DFT results

compound & symmetry & system & lab value & functional & remark & result \\
\hline
L12 titanium trialuminide & No. 221 & sheared by +1.5% between the [110] and [001] axes & unstrained TiAl3 (phase not stated): band gap 0 eV (metallic, no gap) & r²SCAN & - & theoretical electronic band gap 0.00 eV \\
AuBr3 (auric bromide) & No. 2 & pressurized to 3 GPa & - & HSE06+D3 & - & theoretical lowest direct band-gap energy E_dir 1.671 eV \\
GeSi4C & Imm2 & on the lattice of SnSi4C & - & PET-OMat-S (machine-learned potential) & - & minimum optical phonon frequency ω_min at the Γ point (imaginary modes negative) 124.7 cm^-1 \\
Sr2Li2HfSe5 & No. 12 & - & - & r²SCAN & - & minimum optical phonon frequency ω_min at the Γ point (imaginary modes negative) 36.71 cm^-1 \\
ordered AlAs0.4P0.6 & No. 160 & - & - & r²SCAN & - & electron effective mass m* 0.33 m_0 \\
NbWSi2C4 & P3m1 & - & - & MS-PBEl & - & theoretical electronic band gap 0.00 eV \\
GeSi2 & No. 12 & - & - & PET-OMat-S (machine-learned potential) & - & formation energy 0.01 eV per atom \\
InGa2N2As & No. 156 & - & - & r²SCAN & without LO-TO splitting & highest Γ-point phonon frequency 639 cm^-1 \\